Calculated properties

rev-vdW-DF2 predicts that barium incorporated on the strontium sublattice (Ba_Sr) (12-fold site) in Sr9In3O2 [P-3m1] (site fraction 1/18) (remark: doubtful: it includes the strain energy of another functional's geometry) has a ΔE_sub of 0.12 eV.